When Ru replacing Hf in monoclinic HfO2 (M_tot = 2 μ_B at q = 0, M_tot = 1 μ_B at q = -1) is calculated with HISS (remark: such barriers missed their lab check, and real ones can be far lower), the nonradiative electron capture barrier in the Marcus approximation, charge state 0 before capture is 1.73 eV.
We ran DD-r2SCAN on N on Si's site in beta-Si3N4 (P63/m) (net spin 0 μB at charge -1 and 1 μB at charge -2) (remark: such barriers missed their lab check, and real ones can be far lower) and found that its nonradiative electron capture barrier in the Marcus approximation, charge state -1 before capture is 1.21 eV, its classical barrier to hole trapping by the defect in charge state -2, from configuration-coordinate curves is 1.51 eV and its Marcus activation energy for hole capture by the defect in charge state -2 is 1.00 eV.
We ran r2SCAN on Mo at an interstitial site in 4H-CSi (P63mc) (M_tot = 2 μ_B at q = +2, M_tot = 1 μ_B at q = +1) (remark: the spin is unsure; such barriers missed their lab check, and real ones can be far lower) and found that its Marcus activation energy for hole capture by the defect in charge state +1 is 0.06 eV.
When the complex formed by substitutional Sb and substitutional Se in Si (M_tot = 0 μ_B at q = +1, M_tot = 1 μ_B at q = 0) is calculated with r2SCAN (remark: it has rearranged away from the named sites; depends on the cell's size; such barriers missed their lab check, and real ones can be far lower), the nonradiative electron capture barrier in the Marcus approximation, charge state +1 before capture is 0.02 eV.
When Re replacing Si in alpha-quartz O2Si (P3221) (M_tot = 2 μ_B at q = +1, M_tot = 1 μ_B at q = 0) is calculated with r2SCAN (remark: such barriers missed their lab check, and real ones can be far lower), the nonradiative electron capture barrier in the Marcus approximation, charge state +1 before capture is 0.80 eV, the classical barrier to hole trapping by the defect in charge state 0, from configuration-coordinate curves is 0.98 eV and the Marcus activation energy for hole capture by the defect in charge state 0 is 0.50 eV.
When W at an interstitial site in gallium nitride (GaN) (total magnetic moment 0 μB for q = +6 and 1 μB for q = +5, metastable configuration at q = +5) is calculated with DD-r2SCAN (remark: the same atoms are lower as another defect; an unsure charge correction; such barriers missed their lab check, and real ones can be far lower), the nonradiative electron capture barrier in the Marcus approximation, charge state +6 before capture is 1.89 eV, the classical barrier to hole trapping by the defect in charge state +5, from configuration-coordinate curves is 0.03 eV and the Marcus activation energy for hole capture by the defect in charge state +5 is 0.03 eV.
We ran HISS on the complex formed by Sn replacing Ga and the O vacancy in monoclinic indium gallium zinc oxide (InGaZnO4) (P2/m) (with an ordered cation distribution, O site with local environment 2 Ga + 2 Zn, mean neighbour distance 1.99 Å, net spin moment 0 μB when the charge is +3 and 1 μB when it is +2, in a metastable geometry when it is +3) (remark: one charge is never the lowest (negative U); the pair isn't bound at some charges; such barriers missed their lab check, and real ones can be far lower) and found that its nonradiative electron capture barrier in the Marcus approximation, charge state +3 before capture is 0.13 eV, its classical barrier to hole trapping by the defect in charge state +2, from configuration-coordinate curves is 0.00 eV and its Marcus activation energy for hole capture by the defect in charge state +2 is 0.00 eV.
We ran HSE06 on substitutional Au in Ge (M_tot = 1 μ_B at q = 0, M_tot = 0 μ_B at q = -1) (remark: the spin is unsure; other motions may carry the capture; such barriers missed their lab check, and real ones can be far lower) and found that its Marcus activation energy for hole capture by the defect in charge state -1 is 0.11 eV.
When antisite N on the Al sublattice in aluminum nitride (AlN) (M_tot = 1 μ_B at q = +1, M_tot = 0 μ_B at q = 0) is calculated with HSE06 (remark: other motions may carry the capture; the carrier changes its orbital on the way; such barriers missed their lab check, and real ones can be far lower), the nonradiative electron capture barrier in the Marcus approximation, charge state +1 before capture is 0.94 eV.
When Co on Hf's site in HfZrO4 (Pc) (net spin 4 μB at charge -1 and 3 μB at charge -2) is calculated with DD-r2SCAN (remark: a real capture probably passes through an excited state; the host also self-traps holes; such barriers missed their lab check, and real ones can be far lower), the Marcus activation energy for hole capture by the defect in charge state -2 is 0.32 eV.
We ran HISS on As on O's site in β-Ga2O3 (C2/m) (on the O site with 3 Ga neighbours at a mean 1.91 Å, net spin 0 μB at charge +1 and 1 μB at charge 0, in a metastable form at charge +1) (remark: a lower electronic state was found; one charge is never the lowest (negative U); one vibration describes it poorly; other motions may carry the capture; the host also self-traps holes; from an extrapolated curve; such barriers missed their lab check, and real ones can be far lower) and found that its Marcus activation energy for hole capture by the defect in charge state 0 is 0.19 eV.
When Cu on In's site in bixbyite In2O3 (Ia-3) (on the In site with 6 O neighbours at a mean 2.18 Å, net spin 2 μB at charge 0 and 1 μB at charge -1, in a metastable form at charge -1) is calculated with DD-r2SCAN (remark: such barriers missed their lab check, and real ones can be far lower), the nonradiative electron capture barrier in the Marcus approximation, charge state 0 before capture is 0.03 eV.